DFT results

orthorhombic calcium zirconate
functional: revPBE
aggregate shear modulus: 84.5 GPa
polycrystalline elastic modulus E: 212 GPa
ν (polycrystalline): 0.252
elastic constant C11: 271 GPa
elastic constant C12: 78.5 GPa
elastic constant C13: 98.2 GPa
expt.: Young's modulus = 180 GPa (ceramic)